DFT results

When the vapor-phase oxidative addition (OA) step IrH(PF3)3 + Si2H6 → IrH(SiH3)2(PF3)3 is calculated with r2SCAN-D4//ωB97X-D3(BJ) (remark: the same calculation in ωB97M-V missed its lab check on activation energies), the activation enthalpy at 298 K (from separated reactants, singlet path) is -8.0 kJ/mol.
When SiHCl3 + SiHCl → SiH2ClSiCl3 (insertion, gas phase) is calculated with transition-state theory with Eckart tunneling on r2SCAN-D4//ωB97X-D3(BJ) (remark: the same calculation in ωB97M-V missed its lab check on rates; may be far slower at low pressure), the log10 of the rate constant in cm³ molecule⁻¹ s⁻¹ (100 °C, high-pressure limit) is -12.3, the log10 of the rate constant in cm³ molecule⁻¹ s⁻¹ (200 °C, high-pressure limit) is -12.7, the log10 of the rate constant in cm³ molecule⁻¹ s⁻¹ (300 °C, high-pressure limit) is -13.0 and the log10 of the rate constant in cm³ molecule⁻¹ s⁻¹ (400 °C, high-pressure limit) is -13.2.
When Hg at the Si position in α-quartz SiO2 (space group P3221, #154) (charge +1, spin 3/2, about C1 symmetry, nucleus: O with 2 Si at 1.60 to 1.62 Å, 2.54 Å from the atom with the most spin) is calculated with r2SCAN on HSE06 geometries (remark: a lower, rearranged state exists; the ground state is unsure), the quadrupole coupling eQVzz/h of ¹⁷O is -4.93 MHz and the net spin on the atom (in its Voronoi cell) is 0.044 electrons.
We ran HSE06 hybrid DFT on interstitial La diffusion in anatase (TiO2) (path: the lowest for long-range travel within one plane, charge +3) (remark: not checked against measurements) and found that its migration barrier is 1.55 eV.
When oxidation of the Ge-H bond of Ge(GeH3)3-H (Ge cluster model) by H2O2(aq) with NH3(aq) (3 extra waters included explicitly, relative to the preassociated etchant at 1 M, single-step oxidation path) is calculated with LC-ωPBE-D3(BJ)/SMD//B3LYP-D4 (remark: this method missed its lab check; the change with temperature is unreliable; ωB97M-V's barriers for Ge and SiGe are far above those from measured etch rates), the log10 of the Eyring rate per bond in s⁻¹ (80 °C, 1 mol/L of preassociated etchant) is -13.1.
We ran harmonic transition-state theory on rev-vdW-DF2 on the reaction Sc(Me-amd)3* → Sc(Me-amd)2* + Me-amd* on Al/Sc-terminated Al3Sc(111) precovered with 3.4 C2H5 per nm² (2.03 nm² cell, Me-amd: N,N'-dimethylacetamidinate) (remark: this method missed its lab check on clean surfaces' barriers; the saddle has no imaginary mode on a rigid slab; may be too fast, as any rise to the separated fragments isn't counted) and found that its log10 of the forward rate constant in s⁻¹ (200 °C) is 5.9, its log10 of the forward rate constant in s⁻¹ (300 °C) is 6.8, its log10 of the forward rate constant in s⁻¹ (400 °C) is 7.4 and its log10 of the reaction probability per collision from the gas (300 °C, if the layer doesn't block it) is -4.8.
We ran r2SCAN+rVV10 + SOC on substrate-free 1L 2H-WS2 with one Re adatom (remark: the same atoms are lower as another defect; such values missed their lab check) and found that its transition level above valence band (+1/0) is 0.44 eV, its transition level below conduction band (+1/0) is 1.27 eV, its transition level relative to the vacuum level (+1/0) is -5.28 eV, its transition level above valence band (0/-1) is 1.43 eV, its transition level below conduction band (0/-1) is 0.28 eV and its transition level relative to the vacuum level (0/-1) is -4.29 eV.
When Fe at the Ge position in rutile GeO2 (charge +1, spin 3/2, about D2h symmetry, nucleus: Ge with 6 O at 1.86 to 1.90 Å, 2.89 Å from the atom with the most spin, mean of 2 alike) is calculated with PBEsol on HSE06 geometries (remark: not a gapped ground state in this method; the isotropic part lacks core polarization), the isotropic ⁷³Ge hyperfine coupling a is -1.71 MHz and the axial ⁷³Ge hyperfine coupling b (A∥ = a + 2b) is -0.23 MHz.